Calculated properties

GGA-PBEsol gives Cd2Zn (C2/m) a DOS near EF (about ±0.2 eV) of 0.302 states/eV per atom, an isotropic shear modulus μ (Hill approximation) of 11.18 GPa, an E_Hill of 31.46 GPa, a νH of 0.407, a polycrystalline longitudinal sound velocity of 2.907 km s⁻¹ and a polycrystalline transverse sound velocity of 1.153 km s⁻¹. r²SCAN gives AlGe3C3N (Pm) an effective mass of electrons of 0.40 m_0. vdW-DF-cx predicts that HfTaVSi6 (P2) (remark: doubtful: it includes the strain energy of another functional's geometry) has a formation enthalpy of -0.5 eV atom⁻¹. GGA-PBEsol predicts that Ti2V2W3 intermetallic (R-3m) has a DOS near EF (about ±0.2 eV) of 1.395 states/eV per atom, an isotropic shear modulus μ (Hill approximation) of 68.39 GPa, an E_Hill of 185.9 GPa, a C11 of 307.2 GPa, a C12 of 170.1 GPa and a C13 of 179.9 GPa. PET-OMat-S (machine-learned potential) gives B4 MgSe (biaxial ε∥ = -3%, (10-10) plane) a lowest optical-branch frequency at the BZ center (negative for an imaginary mode) of 55.01 cm-1. GGA-PBEsol predicts that MgCuNiAl intermetallic (F-43m) has a Debye temperature derived from elastic moduli of 454.3 K. GGA-PBEsol gives Na2CdI4 (sodium cadmium iodide) (Cmmm) a lowest optical-branch frequency at the BZ center (negative for an imaginary mode) of 35.51 cm-1, a ⟨ε∞⟩ of 3.918 and an orientationally averaged refractive index in the long-wavelength limit of 1.979. GGA-PBEsol predicts that CaMg2S3 (calcium magnesium sulfide) (P-3m1) has an orientationally averaged refractive index in the long-wavelength limit of 2.339 and a birefringence Δn (ne − no) of 0.009. LDA predicts that PbSn intermetallic (R-3m) (-3% strain applied along the [1-100] axis) (remark: without LO-TO splitting) has an ω_max(Γ) of 171 cm-1. BLYP gives RuPtAgAl3 intermetallic (Amm2) a volume of 16 Å³/atom. GGA-PBEsol gives HfAuCd2 (F-43m) a volume of 19 Å³/atom. GGA-PBEsol predicts that ZrW2MoSi8 (zirconium tungsten molybdenum silicide) (Pmmm) has an electrical resistivity at 300 K of 17 μΩ cm.